Simulation summary

* tetragonal Y2FeRu5B2 (space group #127), Ru-99 Moessbauer spectrometry: r²SCAN mean isomer shift against Ru metal -0.19 mm/s
* orthorhombic UTiF6 (space group #71): r2SCAN+U magnetisation 0.29 T